DFT results

glassy In$_{2}$O$_{3}$, In atom (bonded to 5 O; 2.69 Å from the defect) at interstitial H (charge -1; as a hydroxyl; nearest metals In at 2.3 Å, In at 2.7 Å, In at 2.7 Å, In at 2.8 Å and In at 3.1 Å)
functional: r²SCAN
remark: not checked against measurements; a learned potential made the glass; it may ionize in a larger cell; metals trap two of the electrons, and in HSE06 such forms are almost never as stable as charge +1; includes a lasting rearrangement of the glass; without the cell's charged background, about 0.2 eV higher per unit of positive charge; with the core hole its sign may differ
initial-state contribution to the In 1s binding energy shift from the average over In atoms in the defect-free film: 0.03 eV
defect-induced initial-state shift in the In 1s binding energy of the same atom: 0.46 eV

amorphous In-Ga mixed oxide with a molar In-to-Ga ratio of 1:5, In atom (bonded to 6 O; 3.47 Å from the defect) at interstitial H (charge -1; as a hydroxyl; nearest metals Ga at 2.6 Å, Ga at 2.7 Å, Ga at 2.8 Å, Ga at 2.9 Å and Ga at 3.0 Å)
functional: r²SCAN
remark: not checked against measurements; a learned potential made the glass; metals trap two of the electrons, and in HSE06 such forms are almost never as stable as charge +1; includes a lasting rearrangement of the glass; without the cell's charged background, about 0.2 eV higher per unit of positive charge; with the core hole its sign may differ
initial-state contribution to the In 1s binding energy shift from the average over In atoms in the defect-free film: 0.23 eV
defect-induced initial-state shift in the In 1s binding energy of the same atom: 0.41 eV

amorphous In-Zn mixed oxide with a molar In-to-Zn ratio of 5:1, In atom (bonded to 5 O and 1 H; to 5 O without the defect; 2.33 Å from the defect) at interstitial H (charge -1; as H on metal; nearest metals In at 1.9 Å, In at 1.9 Å, In at 2.3 Å, In at 3.0 Å and Zn at 3.6 Å)
functional: r²SCAN
remark: not checked against measurements; a learned potential made the glass; usually not the lowest form at this charge; without the cell's charged background, about 0.2 eV higher per unit of positive charge; with the core hole its sign may differ
initial-state contribution to the In 1s binding energy shift from the average over In atoms in the defect-free film: 0.27 eV
defect-induced initial-state shift in the In 1s binding energy of the same atom: 0.29 eV

amorphous In-Zn mixed oxide with a molar In-to-Zn ratio of 2:1, In atom (bonded to 5 O; to 4 O without the defect; 3.77 Å from the defect) at an O vacancy holding one H (charge -1; as H on metal; the missing O was bonded to 3 In and 1 Zn; nearest metals In at 1.8 Å, In at 2.3 Å, Zn at 2.7 Å, In at 3.7 Å and In at 3.8 Å)
functional: r²SCAN
remark: not checked against measurements; a learned potential made the glass; it may ionize in a larger cell; metals trap two of the electrons, and in HSE06 such forms are almost never as stable as charge +1; without the cell's charged background, about 0.2 eV higher per unit of positive charge; with the core hole its sign may differ
initial-state contribution to the In 1s binding energy shift from the average over In atoms in the defect-free film: 0.22 eV
defect-induced initial-state shift in the In 1s binding energy of the same atom: -0.04 eV

amorphous InGaZnO_x (In/Ga/Zn molar ratio 3/2/1), In atom (bonded to 5 O; to 4 O without the defect; 3.40 Å from the defect) at an O vacancy holding one H (charge +1; as H on metal; the missing O was bonded to 2 In, 1 Ga and 1 Zn; nearest metals Ga at 1.8 Å, Zn at 2.1 Å, In at 2.2 Å, In at 2.5 Å and In at 3.4 Å)
functional: r²SCAN
remark: not checked against measurements; a learned potential made the glass; without the cell's charged background, about 0.2 eV higher per unit of positive charge; with the core hole its sign may differ
initial-state contribution to the In 1s binding energy shift from the average over In atoms in the defect-free film: 0.47 eV
defect-induced initial-state shift in the In 1s binding energy of the same atom: 0.23 eV

amorphous In-Ga mixed oxide with a molar In-to-Ga ratio of 3:1, In atom (with a share of the trapped electrons; neighbours O at 2.06, 2.12, 2.18 and 2.38 Å; nearest metal In at 2.71 Å; 3.91 Å from the defect) at interstitial H (charge -1; as a hydroxyl; nearest metals In at 2.4 Å, Ga at 2.6 Å, In at 2.6 Å, In at 2.7 Å and In at 2.8 Å)
functional: r²SCAN
remark: not checked against measurements; a learned potential made the glass; it may ionize in a larger cell; metals trap two of the electrons, and in HSE06 such forms are almost never as stable as charge +1; without the cell's charged background, about 0.2 eV higher per unit of positive charge; with the core hole its sign may differ
initial-state contribution to the In 1s binding energy shift from the average over In atoms in the defect-free film: -0.14 eV
defect-induced initial-state shift in the In 1s binding energy of the same atom: 0.32 eV

amorphous InGaZnO_x (In/Ga/Zn molar ratio 10/1/1), In atom (bonded to 5 O; 3.44 Å from the defect) at an O vacancy holding one H (charge +1; as H on metal; the missing O was bonded to 3 In and 1 Ga; nearest metals Ga at 1.8 Å, In at 2.2 Å, In at 2.5 Å, In at 2.8 Å and In at 3.6 Å)
functional: r²SCAN
remark: not checked against measurements; a learned potential made the glass; the structure isn't a minimum in HSE06; without the cell's charged background, about 0.2 eV higher per unit of positive charge; with the core hole its sign may differ
initial-state contribution to the In 1s binding energy shift from the average over In atoms in the defect-free film: -0.16 eV
defect-induced initial-state shift in the In 1s binding energy of the same atom: 0.00 eV

amorphous In-Zn mixed oxide with a molar In-to-Zn ratio of 1:2, In atom (bonded to 6 O; 3.79 Å from the defect) at interstitial H (charge +1; as a hydroxyl; nearest metals Zn at 2.4 Å, Zn at 2.5 Å, Zn at 2.5 Å, In at 2.6 Å and Zn at 2.6 Å)
functional: r²SCAN
remark: not checked against measurements; a learned potential made the glass; without the cell's charged background, about 0.2 eV higher per unit of positive charge; with the core hole its sign may differ
initial-state contribution to the In 1s binding energy shift from the average over In atoms in the defect-free film: 0.22 eV
defect-induced initial-state shift in the In 1s binding energy of the same atom: 0.01 eV

amorphous In-Ga-Zn oxide (In:Ga:Zn = 1:2:1), In atom (bonded to 5 O; 3.80 Å from the defect) at an O vacancy holding two H (charge 0; as two H on metals; the missing O was bonded to 2 Ga and 1 Zn; nearest metals Zn at 1.7 Å, Ga at 1.9 Å, Ga at 2.1 Å, Ga at 3.1 Å and Zn at 3.3 Å)
functional: r²SCAN
remark: not checked against measurements; a learned potential made the glass; with the core hole its sign may differ
initial-state contribution to the In 1s binding energy shift from the average over In atoms in the defect-free film: 0.15 eV
defect-induced initial-state shift in the In 1s binding energy of the same atom: 0.08 eV

amorphous In-Ga-Zn oxide (In:Ga:Zn = 2:3:1), In atom (bonded to 6 O; 2.41 Å from the defect) at an O vacancy holding one H (charge -1; as H on metal; the missing O was bonded to 3 In and 1 Ga; nearest metals Ga at 2.0 Å, In at 2.3 Å, In at 2.3 Å, In at 2.4 Å and Ga at 2.8 Å)
functional: r²SCAN
remark: not checked against measurements; a learned potential made the glass; it may ionize in a larger cell; metals trap two of the electrons, and in HSE06 such forms are almost never as stable as charge +1; includes a lasting rearrangement of the glass; without the cell's charged background, about 0.2 eV higher per unit of positive charge; with the core hole its sign may differ
initial-state contribution to the In 1s binding energy shift from the average over In atoms in the defect-free film: -0.10 eV
defect-induced initial-state shift in the In 1s binding energy of the same atom: -0.19 eV

amorphous InGaZnO_x (In/Ga/Zn molar ratio 4/1/1), In atom (bonded to 5 O; 3.93 Å from the defect) at an O vacancy with one H 4.0 Å away (charge -1; as H on metal; the missing O was bonded to 4 In; the metals nearest to the vacant site are In at 1.7 Å, In at 1.9 Å, In at 2.0 Å, Zn at 3.7 Å and Ga at 3.8 Å)
functional: r²SCAN
remark: not checked against measurements; a learned potential made the glass; metals trap two of the electrons, and in HSE06 such forms are almost never as stable as charge +1; without the cell's charged background, about 0.2 eV higher per unit of positive charge; with the core hole its sign may differ
initial-state contribution to the In 1s binding energy shift from the average over In atoms in the defect-free film: 0.00 eV
defect-induced initial-state shift in the In 1s binding energy of the same atom: -0.13 eV

amorphous In-Ga-Zn oxide (In:Ga:Zn = 2:1:3), In atom (bonded to 4 O; 2.76 Å from the defect) at interstitial H (charge -1; as H on metal; nearest metals In at 1.8 Å, Zn at 2.4 Å, Zn at 2.5 Å, In at 2.8 Å and Zn at 3.0 Å)
functional: r²SCAN
remark: not checked against measurements; a learned potential made the glass; usually not the lowest form at this charge; without the cell's charged background, about 0.2 eV higher per unit of positive charge; with the core hole its sign may differ
initial-state contribution to the In 1s binding energy shift from the average over In atoms in the defect-free film: 0.63 eV
defect-induced initial-state shift in the In 1s binding energy of the same atom: 0.10 eV

amorphous InGaZnO_x (In/Ga/Zn molar ratio 3/1/1), In atom (bonded to 5 O; 3.32 Å from the defect) at an O vacancy with one H 2.7 Å away (charge -1; as H on metal; the missing O was bonded to 2 In and 1 Ga; the metals nearest to the vacant site are In at 1.5 Å, Ga at 1.7 Å, In at 2.9 Å, Zn at 3.2 Å and In at 3.3 Å)
functional: r²SCAN
remark: not checked against measurements; a learned potential made the glass; metals trap two of the electrons, and in HSE06 such forms are almost never as stable as charge +1; includes a lasting rearrangement of the glass; without the cell's charged background, about 0.2 eV higher per unit of positive charge; with the core hole its sign may differ
initial-state contribution to the In 1s binding energy shift from the average over In atoms in the defect-free film: 0.59 eV
defect-induced initial-state shift in the In 1s binding energy of the same atom: 0.28 eV

amorphous InGaZnO_x (In/Ga/Zn molar ratio 3/1/2), In atom (bonded to 6 O; 3.69 Å from the defect) at an O vacancy holding one H (charge -1; as H on metal; the missing O was bonded to 1 In and 2 Zn; nearest metals Zn at 1.8 Å, In at 1.9 Å, Zn at 1.9 Å, In at 3.1 Å and Ga at 3.5 Å)
functional: r²SCAN
remark: not checked against measurements; a learned potential made the glass; it may ionize in a larger cell; metals trap two of the electrons, and in HSE06 such forms are almost never as stable as charge +1; without the cell's charged background, about 0.2 eV higher per unit of positive charge; with the core hole its sign may differ
initial-state contribution to the In 1s binding energy shift from the average over In atoms in the defect-free film: -0.03 eV
defect-induced initial-state shift in the In 1s binding energy of the same atom: -0.09 eV

amorphous InGaZnO_x (In/Ga/Zn molar ratio 5/1/3), In atom (neighbours O at 2.02, 2.07, 2.26 and 2.27 Å; H at 1.79 Å; nearest metal Zn at 3.31 Å; 1.79 Å from the defect) at an O vacancy holding two H (charge +2; as one H on metal and a hydroxyl; the missing O was bonded to 2 In, 1 Ga and 1 Zn; nearest metals In at 2.2 Å, Zn at 2.2 Å, In at 2.3 Å, Ga at 2.3 Å and In at 3.4 Å)
functional: r²SCAN
remark: not checked against measurements; a learned potential made the glass; without the cell's charged background, about 0.2 eV higher per unit of positive charge; with the core hole its sign may differ
initial-state contribution to the In 1s binding energy shift from the average over In atoms in the defect-free film: 0.26 eV
defect-induced initial-state shift in the In 1s binding energy of the same atom: 0.51 eV

amorphous In-Zn mixed oxide with a molar In-to-Zn ratio of 1:3, In atom (bonded to 6 O; 2.95 Å from the defect) at interstitial H (charge +1; as a hydroxyl; nearest metals Zn at 2.4 Å, Zn at 2.4 Å, Zn at 2.6 Å, In at 2.6 Å and In at 2.9 Å)
functional: r²SCAN
remark: not checked against measurements; a learned potential made the glass; without the cell's charged background, about 0.2 eV higher per unit of positive charge; with the core hole its sign may differ
initial-state contribution to the In 1s binding energy shift from the average over In atoms in the defect-free film: 0.51 eV
defect-induced initial-state shift in the In 1s binding energy of the same atom: 0.35 eV

amorphous In-Zn mixed oxide with a molar In-to-Zn ratio of 1:1, In atom (bonded to 6 O; 3.55 Å from the defect) at an O vacancy holding two H (charge 0; as two H on metals; the missing O was bonded to 2 In and 2 Zn; nearest metals Zn at 2.0 Å, In at 2.1 Å, Zn at 2.5 Å, In at 2.7 Å and In at 3.4 Å)
functional: r²SCAN
remark: not checked against measurements; a learned potential made the glass; the structure isn't a minimum in HSE06; with the core hole its sign may differ
initial-state contribution to the In 1s binding energy shift from the average over In atoms in the defect-free film: 0.35 eV
defect-induced initial-state shift in the In 1s binding energy of the same atom: -0.15 eV

amorphous InGaZnO_x (In/Ga/Zn molar ratio 2/1/1), In atom (bonded to 5 O; 3.96 Å from the defect) at an O vacancy holding one H (charge -1; as H on metal; the missing O was bonded to 1 In, 1 Ga and 1 Zn; nearest metals Ga at 1.5 Å, In at 1.9 Å, Zn at 2.4 Å, Ga at 3.4 Å and Ga at 3.6 Å)
functional: r²SCAN
remark: not checked against measurements; a learned potential made the glass; it may ionize in a larger cell; metals trap two of the electrons, and in HSE06 such forms are almost never as stable as charge +1; without the cell's charged background, about 0.2 eV higher per unit of positive charge; with the core hole its sign may differ
initial-state contribution to the In 1s binding energy shift from the average over In atoms in the defect-free film: 0.37 eV
defect-induced initial-state shift in the In 1s binding energy of the same atom: -0.07 eV

amorphous In-Ga oxide (In:Ga = 2:1), In atom (bonded to 5 O; to 6 O without the defect; 2.43 Å from the defect) at an O vacancy (charge +2; the missing O was bonded to 4 In; nearest metals In at 2.3 Å, In at 2.4 Å, In at 2.5 Å, In at 2.8 Å and In at 3.0 Å)
functional: r²SCAN
remark: not checked against measurements; a learned potential made the glass; without the cell's charged background, about 0.2 eV higher per unit of positive charge; with the core hole its sign may differ
initial-state contribution to the In 1s binding energy shift from the average over In atoms in the defect-free film: 0.36 eV
defect-induced initial-state shift in the In 1s binding energy of the same atom: 0.35 eV